{"compound": "CaO3Zr", "space_group": "R3c", "method": "DFT-r2SCAN", "valence-band hole effective mass within the ab plane [mₑ]": 3.7, "effective mass of holes in the c direction [mₑ]": 4.4}
{"compound": "Ag2F8IrPd", "space_group": "P-1", "method": "DFT-r2SCAN", "hole mass 5° off [1−10] [mₑ]": 1.5, "hole effective mass at 5 degrees from the direction perpendicular to the ab plane [mₑ]": 6.9}
{"compound": "C14H10Hg2S2", "space_group": "P-1", "method": "r2SCAN+rVV10", "hole mass 12° off [1−11] [mₑ]": 1.9, "hole mass 18° off [110] [mₑ]": 8.6, "hole mass 20° off [10−1] [mₑ]": 42}
{"compound": "Pr2Fe2O3Se2", "space_group": "I4/mmm", "method": "DFT-r2SCAN", "valence-band hole effective mass within the ab plane [mₑ]": 3.9}
{"compound": "Br8Ca3Tl2", "space_group": "C2/m", "method": "r2SCAN+rVV10", "hole mass 14° off [10−1] [mₑ]": 1.4, "hole mass 28° off [101] [mₑ]": 2.4, "effective mass of holes in the b direction [mₑ]": 3.9}
{"compound": "I3InSr", "space_group": "Cmcm", "method": "r2SCAN+rVV10", "hole effective mass along a [mₑ]": 1.4, "effective mass of holes in the b direction [mₑ]": 1.6, "effective mass of holes in the c direction [mₑ]": 2.5}
{"compound": "Br6LiRb2Rh", "space_group": "P-3m1", "method": "r2SCAN+rVV10", "valence-band hole effective mass within the ab plane [mₑ]": 4.4, "effective mass of holes in the c direction [mₑ]": 2.5}
{"compound": "CrO3V", "space_group": "R3c", "method": "r2SCAN+U", "valence-band hole effective mass within the ab plane [mₑ]": 6.2, "effective mass of holes in the c direction [mₑ]": 7.9}